Calculated properties

Within the study of doping limits (r2SCAN+rVV10, against HSE06's band edges), orthorhombic Al2 Ba1 Te4 in Cccm, No. 66 is found to have a p-type Fermi level limit above E_v of 0.13 eV, a CBM energy minus n-type Fermi-level pinning energy of -0.10 eV and a larger of the n-type and p-type doping limits of 0.13 eV. Within the study of doping limits (r2SCAN+rVV10, against HSE06's band edges), orthorhombic Ba1 Ge1 N2 in Cmce, No. 64 is found to have a p-type Fermi level limit above E_v of 0.89 eV. Within the study of doping limits (r2SCAN, against HSE06's band edges), monoclinic Al6 Mg1 P8 Si1 in Pm, No. 6 is found to have a p-type Fermi level limit above E_v of 1.07 eV, a CBM energy minus n-type Fermi-level pinning energy of 0.70 eV and a minimum of the electron and hole doping limits of 0.70 eV. orthorhombic Li2 Mg2 S4 Si1 Te1 in Imm2, No. 44 was studied in the study of doping limits (r2SCAN, against HSE06's band edges), where its p-type Fermi level limit above E_v equals 1.26 eV, its CBM energy minus n-type Fermi-level pinning energy equals 0.21 eV and its minimum of the electron and hole doping limits equals 0.21 eV. Within the study of doping limits (r2SCAN+rVV10, against HSE06's band edges), MgHgZn2Te4 in I-42m is found to have a p-type Fermi level limit above E_v of -0.14 eV and a CBM energy minus n-type Fermi-level pinning energy of 0.50 eV. Within the study of doping limits (r2SCAN+rVV10, against HSE06's band edges), orthorhombic O3 Sn2 Sr1 in Ibca, No. 73 is found to have a p-type Fermi level limit above E_v of -0.08 eV. Within the study of doping limits (r2SCAN, against HSE06's band edges), Ta2O5 in I41/amd is found to have a p-type Fermi level limit above E_v of 1.51 eV and a CBM energy minus n-type Fermi-level pinning energy of -0.79 eV. Within the study of doping limits (r2SCAN+rVV10, against HSE06's band edges), rhombohedral In2Se3 (diindium triselenide) in R3m, No. 160 is found to have a p-type Fermi level limit above E_v of 0.25 eV. Within the study of doping limits (r2SCAN, against HSE06's band edges), monoclinic I1 Na2 O6 Y1 in P21/c, No. 14 is found to have a p-type Fermi level limit above E_v of 1.99 eV. Within the study of doping limits (r2SCAN, against HSE06's band edges), TeO3 in Im-3 is found to have a p-type Fermi level limit above E_v of 1.24 eV and a CBM energy minus n-type Fermi-level pinning energy of -2.13 eV. tetragonal ordered Mg0.75Hg0.25Se in I-42m, No. 121 was studied in the study of doping limits (r2SCAN+rVV10, against HSE06's band edges), where its p-type Fermi level limit above E_v equals 0.37 eV, its CBM energy minus n-type Fermi-level pinning energy equals 0.02 eV and its minimum of the electron and hole doping limits equals 0.02 eV. Within the study of doping limits (r2SCAN, against HSE06's band edges), cubic ordered In0.0625Ga0.9375N in I-43m, No. 217 is found to have a p-type Fermi level limit above E_v of -0.32 eV and a CBM energy minus n-type Fermi-level pinning energy of -1.15 eV. Within the study of doping limits (r2SCAN+rVV10, against HSE06's band edges), MgCd2TeSe2 in Cmc21 is found to have a p-type Fermi level limit above E_v of 0.02 eV, a CBM energy minus n-type Fermi-level pinning energy of -0.23 eV and a larger of the n-type and p-type doping limits of 0.02 eV. tetragonal ordered KTa0.5Nb0.5O3 in P4mm, No. 99 was studied in the study of doping limits (r2SCAN, against HSE06's band edges), where its p-type Fermi level limit above E_v equals 0.98 eV and its CBM energy minus n-type Fermi-level pinning energy equals -1.30 eV. rhombohedral O12 Si3 Tl4 Zr2 in R-3c, No. 167 was studied in the study of doping limits (r2SCAN, against HSE06's band edges), where its p-type Fermi level limit above E_v equals 0.17 eV and its CBM energy minus n-type Fermi-level pinning energy equals 1.33 eV. Within the study of doping limits (r2SCAN, against HSE06's band edges), trirutile magnesium tantalate is found to have a p-type Fermi level limit above E_v of 1.73 eV and a CBM energy minus n-type Fermi-level pinning energy of 0.13 eV.